Calculated properties

When PtFeZr2SbAs [Cc, monoclinic] is calculated with HSE06, the mean distance from Sb to its 10 nearest neighbours is 2.901 Å and the mean distance from As to its 10 nearest neighbours is 2.863 Å.